PBEsol on r2SCAN geometries predicts that a Be atom occupying a Si lattice site in TiSi₂ [#63] (most stable of the symmetry-inequivalent sites, chemical-potential limits from the pure elements or the onset of spontaneous vacancies, other compounds neglected) (remark: not checked against measurements) has a solution energy (Ti-rich, Be from bulk Be) of -0.87 eV and a solution energy (Si-rich, Be from bulk Be) of 0.14 eV.

DD-PBE0 on HSE06 geometries predicts that the complex formed by a Ga atom occupying a Ti lattice site and an O vacancy in rutile (TiO₂) (charge 0, spin 1/2, about C1 symmetry, nucleus: Ti with 6 O at 2.00 to 2.02 Å, with the most spin) (remark: hardly checked against measurements for such a metal; the defect's images may have set the spin's place; much of the isotropic part may be the PAW potential's error; the orbital term is left out, and may be large) has an isotropic ⁴⁷Ti hyperfine coupling a of 20.6 MHz.

DFT-PBEsol predicts that the band of the rock of CH3 bonded to C (mixed with the rock of CH3 bonded to N; the higher in wavenumber of 2 such; one mode per cell) at the reacting site before the step O-H* + (O)2Hf(NEtMe)2* → (O)3Hf(NEtMe)* + HNEtMe (earlier: Hf(NEtMe)4 binds at O-H and loses NEtMe as HNEtMe, then the grafted group loses NEtMe as HNEtMe to another O-H) on amorphous SiO₂ with 4.1 OH/nm² (computational cell 1.5 nm² in area) (remark: not checked against measurements; one small patch, and a learned potential made the glass; rough, from few k-points) has an infrared intensity (per cell, summed over both in-plane directions) of 9.3 km/mol.

hybrid DFT (HSE06) gives Sc on Hf's site next to interstitial Li in monoclinic HfO2 [P21/c] (charge +1, spin 1/2, about C1 symmetry, nucleus: O with 1 Li at 2.14 Å, 1 Sc at 2.19 Å and 2 Hf at 2.21 to 2.27 Å, with the most spin) a principal ¹⁷O hyperfine value (smallest in size) of 74.1 MHz, a principal ¹⁷O hyperfine value (middle in size) of 74.7 MHz, a principal ¹⁷O hyperfine value (largest in size) of -286 MHz and a core-polarization part of the isotropic ¹⁷O hyperfine coupling of 102 MHz.